DFT results

AMSET (on r2SCAN's bands) run on ZrSeS (space group P3m1) finished: mobility of electrons in the photodiode = 28.5 cm²/(V s), mobility of holes in the photodiode = 46.8 cm²/(V s)